Calculated properties

Task: estimate the GGA-PBEsol result for monoclinic lutetium niobate (#12).
Answer: cell volume per atom 14.6 Å^3/atom

Q: What does r²SCAN give for hexagonal LiCaAs (#194)?
A: The electron effective mass m* is 0.48 mₑ.

Q: What does r²SCAN+D3(BJ) give for FrAgCu2Se2 (C2/m) (+1% biaxial strain in the (010) plane)?
A: The cell volume per atom is 31.4 Å^3/atom.

Q: What does GGA-PBEsol give for tetragonal In3BP4 (#115)?
A: The B_0 is 80 GPa.

Task: estimate the r²SCAN result for tetragonal CaRu2GeAs (#107).
Answer: cell volume per atom 18.0 Å^3/atom

Task: estimate the GGA-PBEsol result for NaAgAl2S4 (I-4).
Answer: cell volume per atom 21.6 Å^3/atom

Task: estimate the r²SCAN result for tetragonal RbIn2ClBr2 (#139).
Answer: formation energy from the elements -1.27 eV atom⁻¹

Task: estimate the MACE-MPA-0 (machine-learned potential) result for monoclinic La6As2SbBiP2 (#12).
Answer: B_0 58 GPa

Task: estimate the r²SCAN result for monoclinic cadmium metastannate (#11) (under uniaxial strain of -0.75% in the [010] direction).
Answer: cell volume per atom 14.9 Å^3/atom

Q: What does r²SCAN give for monoclinic SrSbS2Cl (#12) (remark: without LO-TO splitting)?
A: The highest optical phonon frequency at Γ is 331 cm-1.

Task: estimate the r²SCAN result for tetragonal AgInAt4 (#82) (+0.8% (001) biaxial strain) (remark: without LO-TO splitting).
Answer: highest optical phonon frequency at Γ 153 cm-1

Task: estimate the GGA-PBEsol result for orthorhombic Ga2AlN2P (#44).
Answer: lowest ω_opt(Γ) (< 0 if imaginary) 149.7 cm-1

Task: estimate the GGA-PBEsol result for tetragonal ZrTiGe (#129).
Answer: density of states within about 0.4 eV of the Fermi energy 0.821 states/eV per atom

Q: What does r²SCAN give for CdRuNiPb (F-43m)?
A: The lowest ω_opt(Γ) (< 0 if imaginary) is 108.9 cm-1.

Q: What does HSE06+D3 give for YHBrI (P63mc) (at 1 GPa)?
A: The theoretical direct band gap is 4.277 eV.

Task: estimate the r²SCAN result for orthorhombic ordered K0.75Rb0.25Cl (#65).
Answer: static relative permittivity 4.9

Task: estimate the GGA-PBEsol result for tetragonal Nb4C3N (#123) (with the lattice vectors of Hf4C3N).
Answer: density of states within about 0.2 eV of the Fermi energy 0.446 states/eV per atom

Q: What does optPBE-vdW give for cubic TiRuNiAl (#216)?
A: The cell volume per atom is 13.6 Å^3/atom.

Q: What does HSE give for tetragonal Ca4PbTe5 (#139) (pressure: 1 GPa)?
A: The theoretical band gap is 1.69 eV.

Q: What does HSE give for monoclinic SnPbGe3Si3 (#6) (-1% (001) biaxial strain)?
A: The cell volume per atom is 24.5 Å^3/atom.

Task: estimate the MS2 result for orthorhombic W2Nb (#63) (-1.2% (100) biaxial strain).
Answer: theoretical band gap 0.00 eV

Task: estimate the HSE result for tetragonal ordered Mg0.5Hg0.5Te (#122) (pressure: 1 GPa).
Answer: cell volume per atom 33.7 Å^3/atom

Q: What does GGA-PBEsol give for Ba2Cu3S5 (Cmmm) (+3% biaxial strain in the (001) plane)?
A: The lowest ω_opt(Γ) (< 0 if imaginary) is 37.34 cm-1.

Q: What does PET-OMAD-S (machine-learned potential) give for orthorhombic Ti2MoAl2 (#38)?
A: The lowest ω_opt(Γ) (< 0 if imaginary) is -107.0 cm-1.